Computed values

| Formula | System | Method | Remark | Result |
|---|---|---|---|---|
| dissociation of adsorbed NH$_{2}$ into NH* and H* on Si-terminated C54 TiSi$_{2}$(111) | - | harmonic transition-state theory on RPBE//rev-vdW-DF2 | - | log10 of the forward rate constant in s⁻¹ (200 °C) 2.0; log10 of the forward rate constant in s⁻¹ (300 °C) 3.9; log10 of the forward rate constant in s⁻¹ (400 °C) 5.3; log10 of the backward rate constant in s⁻¹ (300 °C, per site at unit coverages) 5.1 |
| reaction Ir(MeCp)(cod)* + H* → Ir(cod)* + MeCpH* on Ir(211) | MeCpH: 1-methylcyclopentadiene, cod: 1,5-cyclooctadiene | harmonic transition-state theory on r2SCAN+rVV10//rev-vdW-DF2 | the same calculation in rev-vdW-DF2 missed its lab check on barriers; a much lower path may exist | log10 of the forward rate constant in s⁻¹ (200 °C, per site at unit coverages) -3.1; log10 of the forward rate constant in s⁻¹ (300 °C, per site at unit coverages) -0.2; log10 of the forward rate constant in s⁻¹ (400 °C, per site at unit coverages) 1.9; log10 of the backward rate constant in s⁻¹ (300 °C, per site at unit coverages) -11.2 |
| the reaction Al(CH3)3Cl* → Al(CH3)3* + Cl* on Rh(211) | - | harmonic transition-state theory on rev-vdW-DF2 | this method missed its lab check on barriers; a pose with a barely broken bond is lower; the saddle is mainly another motion than the bond's breaking; further bonds break past the saddle | log10 of the forward rate constant in s⁻¹ (200 °C) 10.9; log10 of the forward rate constant in s⁻¹ (300 °C) 11.3; log10 of the forward rate constant in s⁻¹ (400 °C) 11.5 |
| MoO$_{2}$I$_{2}$ + H → MoO$_{2}$I + HI reaction with all species adsorbed on Mo(321) | - | harmonic transition-state theory on r2SCAN+rVV10//rev-vdW-DF2 | the same calculation in rev-vdW-DF2 missed its lab check on barriers; only an estimate, as no saddle converged | log10 of the forward rate constant in s⁻¹ (200 °C, per site at unit coverages) -13.5; log10 of the forward rate constant in s⁻¹ (300 °C, per site at unit coverages) -8.7; log10 of the forward rate constant in s⁻¹ (400 °C, per site at unit coverages) -5.4 |